Simulation summary

| Formula | Space group | System | Method | Remark | Result |
|---|---|---|---|---|---|
| SiFI₃* → SiI₃* + F* on Si-terminated HfSi(210) (b < c < a) | - | - | r2SCAN+rVV10//rev-vdW-DF2 | the same calculation in rev-vdW-DF2 missed its lab check; it probably has a faster way to split | apparent activation energy relative to the gas-phase reactant -1.15 eV |
| amorphous In-Ga-Zn-O (In:Ga:Zn = 1:4:1) | - | O atom (bonded to 1 In, 1 Ga and 1 Zn; 3.41 Å from the defect) at interstitial H (charge -1; as a hydroxyl; nearest metals Zn at 2.4 Å, Ga at 2.5 Å, In at 2.6 Å, Zn at 2.7 Å and Zn at 2.7 Å) | HSE06 on r2SCAN geometries | such values missed their lab check; a learned potential made the glass; it may ionize in a larger cell; metals trap two of the electrons, and in HSE06 such forms are almost never as stable as charge +1 | C_Q(¹⁷O) 5.01 MHz |
| Al(N(CH3)2)3 adsorbed on Al-terminated RuAl(100) precovered with 1.9 Me-amd per nm² | - | 1.61 nm² cell, Me-amd: N,N'-dimethylacetamidinate | rev-vdW-DF2 | - | d(Al_ads–Ru_surf), shortest 2.62 Å; minimum Al-Al bond length between adsorbate and surface 2.68 Å; d(N_ads–Al_surf), shortest 2.03 Å; longest Al-N bond length in the adsorbate 2.02 Å; longest C-N bond length in the adsorbate 1.47 Å |
| HfZrO4 | Pc | C on O's site, on the O site with 2 Hf + 2 Zr neighbours at a mean 2.19 Å, net spin 1 μB at charge -1 and 0 μB at charge -2 | r2SCAN + one-dimensional multiphonon theory with HSE06 coupling | one charge is never the lowest (negative U); the host also self-traps holes; from an extrapolated curve; other routes probably dominate; such values missed their lab check badly, and real capture can be far faster | σp (direct multiphonon, 300 K, q = -2) 5.2e-19 cm² |
| a-Al₂O₃ on a-In₃GaZn₂O₈ | - | O vacancy with added F (charge +1; 1.8 Å into the amorphous Al2O3 from the interface; nearest its centre are F at 0.0 Å, Al at 1.8 Å and Al at 1.9 Å) in a stack | PBEsol on HSE06 geometries | atoms' shifts narrowly missed their lab check; one small model of the interface; includes a wider rearrangement of the stack | defect-induced initial-state O 1s binding-energy shift for one atom 2.7 Å from the defect center (higher-valued of 2 site types at that distance) 0.65 eV; defect-induced chemical shift of the oxygen 1s binding energy (initial state, one atom, lower-valued of 2 environments at 2.8 Å from the defect centre) 0.16 eV; defect-induced initial-state O 1s binding-energy shift for one atom 2.8 Å from the defect center (higher-valued of 2 site types at that distance) 0.32 eV; defect-induced initial-state O 1s CLS of a single atom at 3.0 Å from the centre of the defect 0.12 eV; defect-induced initial-state O 1s CLS of a single atom at 3.1 Å from the centre of the defect -0.09 eV; defect-induced initial-state O 1s CLS of a single atom at 3.3 Å from the centre of the defect 0.01 eV |
| sapphire (Al₂O₃) | - | aluminum-site lead (Pb_Al), charge 0, spin 1/2, about C3 symmetry, nucleus: O with 3 Al at 1.81 to 1.94 Å and 1 Pb at 2.10 Å, 2.1 Å from the atom with the most spin, mean of 3 alike | HSE06 hybrid DFT | - | ¹⁷O hyperfine coupling (Axx + Ayy + Azz)/3 -92.4 MHz; uniaxial hyperfine constant b of the oxygen-17 nucleus (A∥ = a + 2b) -27.6 MHz; oxygen-17 quadrupole coupling constant (QCC) 1.98 MHz; ηQ 0.36; atomic spin population (Voronoi partitioning) 0.154 electrons; site-projected net spin of s character (PAW sphere) 0.011 electrons |
| adsorbate-free W (110) facet | - | surface W atom (bonded to H and 10 W, and to C of the adsorbate; level with the adsorbate-free surface's top heavy atom; one of 2 alike) beside the adsorbed product of the step GaMe3 → GaMe2* + Me*, areal coverage of 0.88 per square nanometer | r2SCAN+rVV10 | the product may have lower forms | length of the W–H bond 2.21 Å; lower end of the W–W bond-length range 2.70 Å; maximum W–W bond length 3.15 Å; surface–adsorbate W–C bond length 2.42 Å |
| Pd at the Mo(110)/α-quartz SiO₂(0001) coincidence interface with O-terminated SiO₂ | - | 1 solute per 1.19 nm², 17:6 surface unit cell match, twist angle 4.7°, SiO₂ strain -0.9% and -4.3% | r2SCAN meta-GGA | not checked against measurements; an idealized interface, with no sites tried inside the SiO2; the partner has distorted; the conductor would break within itself first; the fracture surfaces are metastable; the bare oxygen-rich face may have a lower form | surface segregation energy E_seg^surf relative to substitution in bulk Mo, solute on the Mo fracture surface (negative if bound) -2.76 eV |
| the aqueous cleavage of the Al-N bond of Al(OH)F(H2O)-NHAl(OH)2(H2O) (a cluster model of AlN) by acid hydrolysis with H3O⁺ | - | 3 further explicit waters, etchant at 1 mol/L, hydrolysis | ωB97M-V/SMD//B3LYP-D4 | this method missed its lab check; includes the metal's uptake of water; the metal may hold too few waters; forms with a further bridge, which can be much lower, were left out | electronic energy of the reactant complex relative to the isolated reactants -133.5 kJ mol⁻¹; electronic energy of the transition state relative to the separated reactants (Al-N breaks and H transfer) -56.3 kJ/mol; E_elec(PC) rel. to isolated reactants -179.9 kJ mol⁻¹ |
| zinc-blende GeSi | F4̄3m, cubic | germanium-site copper (Cu_Ge) | HSE06 hybrid DFT | this charge state isn't settled | minimum Cu–Si interatomic distance in charge state +1 2.29 Å; displacement of Cu from the lattice site in charge state +1 0.14 Å |
| amorphous In-Ga-Zn-O (In:Ga:Zn = 3:1:2) | - | O atom (bonded to 1 In, 1 Ga and 1 Zn; 2.03 Å from the defect) at interstitial H (charge +1; as a hydroxyl; nearest metals Zn at 2.5 Å, In at 2.5 Å, In at 2.8 Å, In at 2.9 Å and Ga at 2.9 Å) | r2SCAN meta-GGA | not checked against measurements; a learned potential made the glass; without the cell's charged background, about 0.2 eV higher per unit of positive charge; with the core hole its sign may differ | initial-state O 1s core-level binding energy shift relative to the O average in the defect-free film -0.07 eV; change in the atom's initial-state O 1s binding energy on introducing the defect 0.21 eV |
| SiCl₄* → SiCl₃* + Cl* on N-precovered, Si-terminated tetragonal WSi₂(112) (7.2 N/nm²) | - | 1.24 nm² of surface per periodic cell | RPBE//rev-vdW-DF2 | the surface itself rearranges; the barrier may be too high, as the path starts above the reactants' lowest state; the saddle has no imaginary mode on a rigid slab; the layer rearranges into a higher form than its reference, and a lower one may exist | transition-state energy relative to the separately adsorbed products 2.85 eV |